Computed values

GGA-PBEsol run on Ba4Ta2O9 (space group P63/m) finished: lowest optical phonon frequency at Γ (imaginary shown as negative) = 37.50 cm⁻¹, average electronic part of the relative permittivity = 3.944, direction-averaged n(0) = 1.986, birefringence Δn (ne − no) = -0.124
vdW-DF2 run on monoclinic SbSBr (space group C2/m), at p = 4 GPa finished: lowest optical phonon frequency at Γ (imaginary shown as negative) = 50.75 cm⁻¹
PET-OMat-S (machine-learned potential) run on hexagonal TiVWC3 (space group P-6) finished: lowest optical phonon frequency at Γ (imaginary shown as negative) = 160.6 cm⁻¹
LDA run on 2H-WTe2, +1.6% [0001] uniaxial strain, lateral dimensions fixed finished: lowest optical phonon frequency at Γ (imaginary shown as negative) = 22.83 cm⁻¹
GFN1-xTB (tight binding) run on 6H-SiC (space group P63mc) finished: lowest optical phonon frequency at Γ (imaginary shown as negative) = 123.2 cm⁻¹
PBEsol0 run on rhombohedral GdNaSe2 (space group R-3m), (0001)-plane biaxial strain: -0.8% finished: lowest optical phonon frequency at Γ (imaginary shown as negative) = 112.3 cm⁻¹
r²SCAN run on orthorhombic Th2ZnMgN4 (space group Pmm2) finished: lowest optical phonon frequency at Γ (imaginary shown as negative) = 69.99 cm⁻¹
r²SCAN+rVV10 run on VMoSi2 (space group Pmm2) finished: lowest optical phonon frequency at Γ (imaginary shown as negative) = 170.1 cm⁻¹
PET-MAD-S 1.6 (machine-learned potential) run on monoclinic Sn2ReHfS8 (space group C2/m) finished: lowest optical phonon frequency at Γ (imaginary shown as negative) = 50.62 cm⁻¹
GGA-PBEsol run on Zr3C (space group R-3c) finished: lowest optical phonon frequency at Γ (imaginary shown as negative) = 92.53 cm⁻¹, ρph(300 K) in the ab plane = 84.96 micro-ohm cm, c-axis ρe-ph at 300 K = 67.12 micro-ohm cm, e-ph coupling constant = 0.763, electron mean free path λ (300 K) = 2.327 nm
r²SCAN run on rhombohedral AlAuSr2 (space group R3m) finished: lowest optical phonon frequency at Γ (imaginary shown as negative) = 72.40 cm⁻¹
MACE-MPA-0 (machine-learned potential) run on orthorhombic GaMn2Y2 (space group Cmmm) finished: lowest optical phonon frequency at Γ (imaginary shown as negative) = 88.20 cm⁻¹